Calculated properties

Q: What does r2SCAN give for Hf₂V₃Mo in R3̄m?
A: The total magnetic moment per atom is 0.02 Bohr magnetons per atom.

Q: What does r2SCAN give for EuRhIr in Imma?
A: The total magnetic moment per atom is 2.07 Bohr magnetons per atom.